Q: What does ωB97X-D3(BJ) give for the product complex of the gas-phase ligand exchange TaH(CH3O)4 + AlH3 → TaH2(CH3O)3 + AlH2(CH3O) (singlet)?
A: The ΔS with respect to the free reactants at 298 K and 1 bar is -165.9 J/(mol K), the O–Al distance for the extra bond between the two reactants is 1.83 Å, the order of the additional oxygen-aluminum bond between the two reacting species from Mayer analysis is 0.65 and the sum of Hirshfeld charges on the atoms of the first reactant is 0.12 e.